Calculated properties

According to rev-vdW-DF2//r2SCAN+rVV10, a neutral Bi atom on Si's site in H-terminated Si(001)-(2×1) slab with both in-plane lattice constants changed by −3.0% (calculated in a cell of 2.22 square nanometers) (remark: r2SCAN+rVV10 missed its lab check; a state is metallic, and so sensitive to the k-mesh; the dopant has lost some of that site's bonds) has a segregation energy from the ninth atomic layer to the top atomic layer (negative if favourable) of -0.30 eV.
According to r2SCAN+rVV10, a neutral Al atom on Si's site in H-covered Si(001)-2×1 (2.36 nm² cell) (remark: this method missed its lab check; a state is metallic, and so sensitive to the k-mesh) has a segregation energy from the ninth atomic layer to the top atomic layer (negative if favourable) of -0.04 eV, a segregation energy from the ninth atomic layer to the second atomic layer (negative if favourable) of 0.02 eV, a segregation energy from the ninth atomic layer to the third atomic layer (between the dimer rows) (negative if favourable) of -0.23 eV, a segregation energy from the ninth atomic layer to the third atomic layer (under a dimer row) (negative if favourable) of 0.21 eV, a segregation energy from the ninth atomic layer to the fourth atomic layer (between the dimer rows) (negative if favourable) of -0.12 eV and a segregation energy from the ninth atomic layer to the fourth atomic layer (under a dimer row) (negative if favourable) of 0.18 eV.